Calculated properties

compound; symmetry; case; theory; remark; result
Se grain-boundary diffusion in fcc Ag along the Σ5 (310)[001] symmetric tilt boundary; -; -; r²SCAN; this method missed its lab check; "migration barrier of the pair of substitutional Se and a vacancy on Ag sites (along [001]) 0.45 eV; migration barrier of the pair of substitutional Se and a vacancy on Ag sites (along [1-30]) 0.74 eV; migration barrier of the Se interstitial or interstitialcy (along [1-30]) 0.59 eV"
aqueous cleavage of the Si-O bond of Si(OH)2-O in the ring Si(OH)2O(SiH2O) (a cluster model of strained SiO2) by acid hydrolysis with H3O⁺; -; associative pathway, 3 additional explicit waters, etchant concentration 1 mol/L; LC-ωPBE-D3(BJ)/SMD//B3LYP-D4; "this method missed its lab check; probably too high, as the hydronium must stay beside the bond"; Gibbs energy of the product complex relative to the separated reactants (25 °C) -58.5 kJ/mol
Ta impurity in a Σ3(110) twist boundary of BCC Mo; -; 1.19 solute atoms/nm²; RPBE; "the same calculation in r2SCAN missed its lab check; the solute's site lies off the boundary plane"; segregation energy from its most stable site in bulk Mo (negative if bound) (most stable site) 0.06 eV
gas-phase dissociative electron attachment e⁻ + BMe2(OCH2CF3) → BMe2 + OCH2CF3⁻; -; -; B2GP-PLYP-D3(BJ)//ωB97X-D3(BJ); not checked against measurements; thermochemical threshold energy at 0 K 3.40 eV
elementary step cyclo[CH₂CH₂CH₂CH₂CH]* → cyclo[CH₂CH₂CH₂CHCH]* + H* on the Ru(0001) surface; -; -; r2SCAN+rVV10//rev-vdW-DF2; the same calculation in rev-vdW-DF2 missed its lab check; activation barrier from the adsorbed reactant 0.08 eV
β-Si3N4(0001) with 6.0 NH2 and 6.0 NH per nm²; -; reaction N-H* + SiPh(OMe)3 → N-SiPh(OMe)2* + MeOH (first ligand exchange), 1.50 nm² cell; transition-state theory on r2SCAN+rVV10; "this method missed its lab check on barriers; a higher saddle may lie on the way"; "log10 of the rate constant of crossing the barrier in s⁻¹ (from the adsorbed state, 100 °C) -0.9; log10 of the rate constant of crossing the barrier in s⁻¹ (from the adsorbed state, 200 °C) 1.8; log10 of the rate constant of crossing the barrier in s⁻¹ (from the adsorbed state, 300 °C) 3.6; log10 of the rate constant of crossing the barrier in s⁻¹ (from the adsorbed state, 400 °C) 4.9"
θ-alumina; C2/m; aluminum-site vacancy (VAl), lowest formation energy configuration for each q; r²SCAN; "the supercell may bias an open shell's anisotropy; not checked against measurements"; "lowest principal value of the elastic dipole (positive if it expands the crystal) (charge -2, Fermi level at the valence band top) -18.7 eV; middle principal value of the elastic dipole (positive if it expands the crystal) (charge -2, Fermi level at the valence band top) 2.1 eV; highest principal value of the elastic dipole (positive if it expands the crystal) (charge -2, Fermi level at the valence band top) 9.5 eV"
gas-phase reaction HfCl4 + SiF(OSiH3)3 → HfCl3F + SiCl(OSiH3)3; -; "second reactant: a molecular model of a fluoride; surface modeled: silica"; transition-state theory with Eckart tunneling on PBE0-D3(BJ)//ωB97X-D3(BJ); "not checked against measurements; another of the model's groups binds in the highest saddle, which may lie too low"; "log10 of the rate constant in cm³ molecule⁻¹ s⁻¹ (100 °C, high-pressure limit) -23.4; log10 of the rate constant in cm³ molecule⁻¹ s⁻¹ (200 °C, high-pressure limit) -21.9; log10 of the rate constant in cm³ molecule⁻¹ s⁻¹ (300 °C, high-pressure limit) -20.9; log10 of the rate constant in cm³ molecule⁻¹ s⁻¹ (400 °C, high-pressure limit) -20.1"
CHNH₂* → NH₂* + CH* on Al-terminated θ-CuAl₂(001); -; -; rev-vdW-DF2; -; "C-N distance in the transition state (breaking bond) 2.19 Å; magnitude of the transition state's imaginary frequency (rigid slab) 449 cm-1; net Bader charge on the adsorbate in the transition state -1.98 e; zero-point correction to the forward barrier -0.13 eV"
ZnEt2 adsorbed on Si0.5Ge0.5(100)-(2×1), with one H on each dimer atom; -; molecularly adsorbed at 0.82 per nm²; RPA+rSE@PBEsol//r2SCAN+rVV10; "not checked against measurements; one random arrangement of the alloy; at best metastable, as a reacted form is lower in r2SCAN+rVV10"; adsorption energy (negative if bound) -0.57 eV
BaAg₂; P6/mmm; at the r2SCAN equilibrium geometry; HSE06; -; "product ρλ of resistivity and mean free path (constant mean free path, along a) 19.2 ×10⁻¹⁶ Ω m²; product ρλ of resistivity and mean free path (constant mean free path, along c) 31.8 ×10⁻¹⁶ Ω m²; product ρλ of resistivity and mean free path (constant mean free path, from the conductivity's mean over directions) 22.1 ×10⁻¹⁶ Ω m²"
copper; Fm-3m; Mo impurity on the (111) surface, unreconstructed vicinal (557), A-type steps, 12.4 Å terraces, Mo substituting for a mid-terrace surface Cu atom, one per 7.6 Å of step length; PBEsol; -; magnetic moment of Mo 0.0 μB
Ca-doped monoclinic ZrO₂ (P21/c) with Ca on 6.25% of cation sites and charge-compensating vacancies on 3.12% of O sites; -; on a (111) polar-phase template at +2% epitaxial strain, in its own energetically favored orientation, one Zr₃₀Ca₂O₆₂ quasirandom configuration; r2SCAN+rVV10; not checked against measurements; "shortest edge of the pseudocubic cell 5.015 Å; middle edge of the pseudocubic cell 5.151 Å; longest edge of the pseudocubic cell 5.339 Å"
the reaction Ti(NH2)Br* → Ti(HBr)(NH)* on N/Ti-terminated TiN(100); -; -; rev-vdW-DF2; this method puts whole depositions too far uphill; reaction energy (each species adsorbed separately) 2.90 eV
gaseous Mo(CNMe)⁻; -; quartet, anion of: (methyl isocyanide)molybdenum; B2GP-PLYP-D3(BJ)//ωB97X-D3(BJ); -; electronic energy of the sextet relative to the quartet 0.25 eV
a-InGaZnO₄ obtained at a quenching rate of 270 K ps⁻¹; -; Zn atom (bonded to 4 O at 1.91 to 2.14 Å), quenched sample no. 2, free of defects; r²SCAN; "such values missed their lab check; a learned potential made the glass; the sign means little, as η is near 1"; "quadrupole coupling C_Q of ⁶⁷Zn 25.8 MHz; field-gradient asymmetry η 0.93"
alpha-quartz SiO2; P3221; Nb on Si's site, in its lowest form at each charge; DD-r2SCAN; not checked against measurements; "relaxation volume (charge -1, Fermi level at the valence band top) 22.4 Å³; relaxation volume (charge -1, Fermi level at the conduction band bottom) 1.7 Å³"
the gas-phase protolysis Ir(acac)(CO)2 + CH3OH → Ir(CH3O)(CO)2 + Hacac; -; Hacac: acetylacetone (enol), acac: acetylacetonate; ωB97M-V//ωB97X-D3(BJ); "this method missed its lab check on activation energies; the saddle lies below the separated products"; activation enthalpy at 298 K (from separated reactants, singlet path) 69.3 kJ/mol
Gd-doped polar orthorhombic HfO₂ (Pca2₁) with Gd on 6.25% of cation sites and charge-compensating vacancies on 1.56% of O sites; -; single-domain (001) epitaxial film at -3% in-plane biaxial strain, single Hf₃₀Gd₂O₆₃ SQS, 1 ∥ long axis, 3 ∥ polarization defined relative to the fluorite phase; LDA; not checked against measurements; "piezoelectric constant e31 -0.38 C/m²; piezoelectric constant e32 -1.63 C/m²; piezoelectric constant e15 0.13 C/m²; piezoelectric constant e24 0.90 C/m²"
undercoordinated As with one dangling bond, two bonds to Ga and one to Al near the interface of Al₂O₃-capped, As-terminated GaAs(001); -; 1.0 Å into the GaAs from interface 2, the lower As-terminated (001) face of GaAs against Al2O3, total charge +1, reaction: As-H + H on an anion → bare As + H2; r²SCAN; "one path at one site in one model; the bonds that change differ from those named; an end point may not be fully relaxed; more than one step, with one saddle converged; the path dips below its start; the reactants have a lower arrangement; a lower spin state wasn't relaxed; only H's modes are counted, with one too many at the saddle; not checked against measurements"; "zero-point correction to the forward barrier (with hydrogen) -0.120 eV; zero-point correction to the forward barrier (with deuterium) -0.085 eV; zero-point correction to the reverse barrier (with hydrogen) -0.038 eV; zero-point correction to the reverse barrier (with deuterium) -0.027 eV; zero-point correction to the reaction energy (with hydrogen) -0.082 eV; zero-point correction to the reaction energy (with deuterium) -0.058 eV"
Cl-terminated Si(001)-(2×1) with a subsurface C neighbour (one atom, just below the reaction site); -; "reaction H2(g) + Cl* → H* + HCl(g) (exchange with a surface group; the two bonds swap partners) at a surface Si atom, 2.36 nm² simulation cell"; ωB97M-V//r2SCAN+rVV10 with a CCSD(T) cluster correction; not checked against measurements; "activation barrier (from the adsorbed state) 2.11 eV; transition-state energy (relative to the separated reactants) 2.07 eV; reverse barrier (from the adsorbed products) 1.55 eV"
monoclinic (P21/c) HfO2 with Mg on 3.12% of the cation sites and compensating vacancies on 1.56% of the O sites; -; clamped to the polar phase's (111) plane at +3% biaxial strain, in its own lowest orientation, one quasi-random Hf31MgO63 cell; PBEsol; not checked against measurements; energy relative to the polar Pca21 film -56.6 meV per formula unit
OAc⁻ formation from gaseous Ga(OAc)₂ by electron-induced ion-pair dissociation, leaving Ga(OAc)⁺; -; -; r2SCAN-D4//ωB97X-D3(BJ); not checked against measurements; thermochemical threshold energy at 0 K 8.15 eV
amorphous ternary oxide containing indium and zinc in a mole ratio of 1 to 1; -; "O atom (bonded to 2 In and 2 Zn; 2.94 Å from the defect) at an O vacancy holding one H (charge +1; as H on metal; the missing O was bonded to 3 In and 1 Zn; nearest metals Zn at 1.9 Å, In at 2.2 Å, In at 2.6 Å, In at 2.7 Å and Zn at 2.7 Å)"; LAK on r2SCAN geometries; "such values missed their lab check; a learned potential made the glass; the sign means little, as η is near 1"; quadrupole coupling C_Q of ¹⁷O 1.41 MHz
gas-phase EI fragmentation AlH₂(NiPr₂) + e⁻ → [NiPr₂]⁺ (rearrangement ion) + AlH₂ + 2e⁻; -; -; B2GP-PLYP-D3(BJ)//ωB97X-D3(BJ); not checked against measurements; thermochemical threshold energy at 0 K 9.05 eV
H₂PO₄⁻-assisted hydrolysis of the Si–N bond in Si(NHSiH₃)₂F-NHSiH₃ (a silicon nitride cluster model) in aqueous solution; -; 3 additional explicit waters, etchant concentration 1 mol/L, associative mechanism, alternative to the lowest-energy path located; ωB97M-V/C-PCM//B3LYP-D4; "this method missed its lab check; ωB97M-V's Si-N barriers are far below those from measured etch rates"; Gibbs energy barrier at 25 °C (largest rise from the reactants or any minimum reached first) 57.2 kJ/mol
free-standing Hf₀.₅Zr₀.₅O₂ slab (parent phase: polar orthorhombic Pca21, orientation: (100), cation layers: 6); -; 1 HCl adsorbed for every 26 Å² of each face, alternately stacked Hf and Zr planes, polar direction parallel to c; r2SCAN+rVV10; not checked against measurements; "mean bond length of Cl bound to 2 cations (at the polarization's negative face) 2.60 Å; mean Bader charge of Cl bound to 2 cations (at the polarization's negative face) -0.65 e; mean bond length of O bound to 2 cations (at the polarization's negative face) 1.98 Å; mean Bader charge of O bound to 2 cations (at the polarization's negative face) -1.22 e; mean bond length of O bound to 3 cations (at the polarization's negative face) 2.12 Å; mean Bader charge of O bound to 3 cations (at the polarization's negative face) -1.33 e"
AlN(0001), with NH2 on three in four of the top Al atoms and NH3 on the rest; -; reaction N-H* + Hf(OiPr)4 → N-Hf(OiPr)3* + iPrOH (Hf(OiPr)4 = tetraisopropoxohafnium), 1.00 nm² cell; optB88-vdW//r2SCAN+rVV10; "r2SCAN+rVV10 missed its lab check on barriers; a lower path may exist; crowded by its periodic images; the polar slab has an unscreened field"; "activation barrier (from the adsorbed state) 0.96 eV; transition-state energy (relative to the separated reactants) -0.66 eV"
cadmium telluride; F-43m; tensile axis ∥ [110], all other σ_ij = 0; r²SCAN; -; "strain energy (at 15% tensile strain) 75.0 meV/atom; strain energy (at 17.5% tensile strain) 96.3 meV/atom; strain energy (at 20% tensile strain) 118.3 meV/atom; strain energy (at 22.5% tensile strain) 140.3 meV/atom; strain energy (at 23.8% tensile strain) 151.4 meV/atom; strain energy (at 25% tensile strain) 161.8 meV/atom"
Lu-doped polar orthorhombic Hf₀.₅Zr₀.₅O₂ (Pca2₁) with Lu on 6.25% of cation sites and charge-compensating vacancies on 1.56% of O sites; -; single-domain (111) epitaxial film at +2% in-plane biaxial strain, single Hf₁₅Zr₁₅Lu₂O₆₃ SQS, 1 ∥ long axis, 3 ∥ polarization defined relative to the fluorite phase; r2SCAN+rVV10; not checked against measurements; "elastic constant C11 311 GPa; elastic constant C22 373 GPa; elastic constant C33 374 GPa; elastic constant C23 115 GPa; elastic constant C13 86 GPa; elastic constant C12 114 GPa"
near-interfacial O_i defect in an a-HfO₂/a-InGaZnO₄ stack; -; host a-InGaZnO₄, depth from interface 1: 1.4 Å, bonded neighbors: 1 O at q = +2, 1 Ga and 3 Zn at q = -2; HSE06; "one site in one model; the defect moves or rebonds away from this site; this method missed its lab check"; isotropic O-17 hyperfine coupling of the atom with the most spin (charge state +2) -43.0 MHz
monoclinic HfO2; P21/c; interstitial N next to interstitial N, charge +4, Ci symmetry; r²SCAN; -; "mean distance from N to 2 O neighbours (for the other of the defect's two N) 1.415 Å; mean distance from N to 2 O neighbours (for one of the defect's two N) 1.415 Å; net spin moment 0 μB"